Calculated properties

crystal, space group, theory, result
monoclinic intermetallic Zr₂FeCo₆, "C2/m, no. 12", r2SCAN + spin-orbit coupling, Zr orbital moment for magnetization along [−0.64 0 1] -0.022 μ_B; Fe orbital moment for magnetization along [−0.64 0 1] 0.056 μ_B; orbital magnetic moment of zirconium with spins along the b axis -0.022 μ_B
orthorhombic intermetallic VCrIrPt, "Pmmm, no. 47", r2SCAN + spin-orbit coupling, orbital magnetic moment of iridium with spins along the b axis 0.023 μ_B
monoclinic BaZnMn₂F₈ (barium zinc manganese fluoride), "P2/m, no. 10", r2SCAN + spin-orbit coupling, Mn orbital moment for magnetization along [0.98 0 1] 0.001 μ_B; Mn orbital moment for magnetization along [1 0 −0.87] 0.002 μ_B
Zr2Co, I4/mcm, r2SCAN + spin-orbit coupling, Co orbital magnetic moment (spin quantization axis along [110]) 0.039 μ_B; Co orbital moment for magnetization along the c axis 0.046 μ_B
tetragonal intermetallic CrNi₆In, "P4/mmm, no. 123", r2SCAN + spin-orbit coupling, Cr orbital moment for magnetization along the c axis 0.001 μ_B; orbital contribution to the Cr magnetic moment with spins oriented along the a axis 0.002 μ_B
tetragonal intermetallic Fe₂CoRh, "P4/mmm, no. 123", r2SCAN + spin-orbit coupling, Fe orbital moment for magnetization along the c axis 0.064 μ_B; Co orbital moment for magnetization along the c axis 0.067 μ_B; Rh orbital moment for magnetization along the c axis 0.062 μ_B; orbital contribution to the Fe magnetic moment with spins oriented along the a axis 0.063 μ_B; orbital contribution to the Rh magnetic moment with spins oriented along the a axis 0.061 μ_B
tetragonal LaGdV₂O₈ (lanthanum gadolinium vanadium oxide), "I4̄m2, no. 119", r2SCAN + spin-orbit coupling, Gd orbital moment for magnetization along the c axis 0.014 μ_B; orbital contribution to the Gd magnetic moment with spins oriented along the a axis 0.014 μ_B
trigonal BaMnRhO₆ (barium manganese rhodium oxide), "P312, no. 149", r2SCAN + spin-orbit coupling, Mn orbital moment for magnetization along the c axis -0.019 μ_B; Rh orbital moment for magnetization along the c axis 0.009 μ_B; Mn orbital magnetic moment (spin quantization axis along [1 1̄ 0]) -0.017 μ_B; Rh orbital magnetic moment (spin quantization axis along [1 1̄ 0]) 0.015 μ_B